First-principles data

At the r2SCAN meta-GGA level, rhombohedral BaSr2Zn9 [R-3m, no. 166] shows an absorption cross section per unit volume of a small sphere in water from 400 to 700 nm of 21 μm²/μm³ and an absorption cross section per unit volume of a small sphere in water from 700 to 1350 nm of 2.9 μm²/μm³.
At the r2SCAN meta-GGA level, orthorhombic RhIrZn6 [Pmm2, no. 25] shows an absorption cross section per unit volume of a small sphere in water from 400 to 700 nm of 18 μm²/μm³ and an absorption cross section per unit volume of a small sphere in water from 700 to 1350 nm of 5.5 μm²/μm³.
At the r2SCAN meta-GGA level, tetragonal SrZnGaGe2 [I-4m2, no. 119] shows an absorption cross section per unit volume of a small sphere in water from 400 to 700 nm of 11 μm²/μm³ and an absorption cross section per unit volume of a small sphere in water from 700 to 1350 nm of 3.9 μm²/μm³.
According to r2SCAN meta-GGA, orthorhombic CaCo2Ga5 [Immm, no. 71] has an absorption cross section per unit volume of a small sphere in water from 400 to 700 nm of 17 μm²/μm³ and an absorption cross section per unit volume of a small sphere in water from 700 to 1350 nm of 5.6 μm²/μm³.
At the r2SCAN meta-GGA level, cubic LaAu4In [F-43m, no. 216] shows an absorption cross section per unit volume of a small sphere in water from 400 to 700 nm of 16 μm²/μm³ and an absorption cross section per unit volume of a small sphere in water from 700 to 1350 nm of 2.7 μm²/μm³.
At the r2SCAN meta-GGA level, orthorhombic SrNi6Zn6 [Immm, no. 71] shows an absorption cross section per unit volume of a small sphere in water from 400 to 700 nm of 19 μm²/μm³ and an absorption cross section per unit volume of a small sphere in water from 700 to 1350 nm of 4.1 μm²/μm³.
According to r2SCAN meta-GGA, hexagonal Y3CuGa3Si2 [P-62m, no. 189] has an absorption cross section per unit volume of a small sphere in water from 400 to 700 nm of 12 μm²/μm³ and an absorption cross section per unit volume of a small sphere in water from 700 to 1350 nm of 4.1 μm²/μm³.
At the r2SCAN meta-GGA level, tetragonal MoCrIr2 [P4/mmm, no. 123] shows an absorption cross section per unit volume of a small sphere in water from 400 to 700 nm of 8.0 μm²/μm³ and an absorption cross section per unit volume of a small sphere in water from 700 to 1350 nm of 3.4 μm²/μm³.
At the r2SCAN meta-GGA level, tetragonal Sr2PdGa4Ge3 [P-4m2, no. 115] shows an absorption cross section per unit volume of a small sphere in water from 400 to 700 nm of 14 μm²/μm³ and an absorption cross section per unit volume of a small sphere in water from 700 to 1350 nm of 4.7 μm²/μm³.
According to r2SCAN meta-GGA, tetragonal CaPt2Au4 [I4/mmm, no. 139] has an absorption cross section per unit volume of a small sphere in water from 400 to 700 nm of 20 μm²/μm³ and an absorption cross section per unit volume of a small sphere in water from 700 to 1350 nm of 4.8 μm²/μm³.
According to r2SCAN meta-GGA, RhPd2Au [R-3m] has an absorption cross section per unit volume of a small sphere in water from 400 to 700 nm of 13 μm²/μm³ and an absorption cross section per unit volume of a small sphere in water from 700 to 1350 nm of 3.1 μm²/μm³.
At the r2SCAN meta-GGA level, tetragonal Nb2Ir9Cu [P4/mmm, no. 123] shows an absorption cross section per unit volume of a small sphere in water from 400 to 700 nm of 7.4 μm²/μm³ and an absorption cross section per unit volume of a small sphere in water from 700 to 1350 nm of 3.3 μm²/μm³.